First-principles data

the reaction MoF5* → MoF4* + F* on Mo(110) precovered with 10.7 F per nm², 1.12 nm² cell by r2SCAN+rVV10//rev-vdW-DF2 (remark: the same calculation in rev-vdW-DF2 missed its lab check on clean surfaces' barriers; the layer rearranges into a higher form than its reference, and a lower one may exist; an adsorbed state may be short-lived; it may split as it lands; the layer has a lower arrangement that the search missed) => energy barrier for the surface reaction from the adsorbed initial state 0.22 eV
splitting of Ru(PF3)5* into Ru(PF3)4* and PF3* on the (0001) face of ruthenium with preadsorbed oxygen at 5.0 × 10¹⁴ cm⁻², 1.59 nm² surface supercell by r2SCAN+rVV10//rev-vdW-DF2 (remark: the same calculation in rev-vdW-DF2 missed its lab check on clean surfaces' barriers; the barrier may be too high, as the path starts above the reactants' lowest state; further bonds break past the saddle) => energy barrier for the surface reaction from the adsorbed initial state 1.44 eV, transition-state energy referenced to the vapor-phase reactant 0.46 eV
reaction Rh(CH2CHCHCH2)(Cp)* → Rh(Cp)* + CH2CHCHCH2* on Rh(111) precovered with 5.7 NH per nm², 1.57 nm² surface supercell by RPBE//rev-vdW-DF2 (remark: an adsorbate's ring lies on the surface, and has nearly left its metal; an adsorbed state may be short-lived; the barrier may be too high, as the path starts above the reactants' lowest state; the saddle has no imaginary mode on a rigid slab; DFT didn't follow the whole path; the reactant is unbound in this method, so this means little) => energy barrier for the surface reaction from the adsorbed initial state 0.90 eV
the reaction IrCl(CO)3* → Ir(CO)3* + Cl* on Ir(111) precovered with 7.8 O per nm², 1.03 nm² cell by rev-vdW-DF2 (remark: this method missed its lab check on clean surfaces' barriers) => energy barrier for the surface reaction from the adsorbed initial state 0.79 eV, transition-state energy referenced to the vapor-phase reactant -1.17 eV, transition-state destabilisation relative to the clean surface, both energies referenced to the gas (positive = less stable) 2.02 eV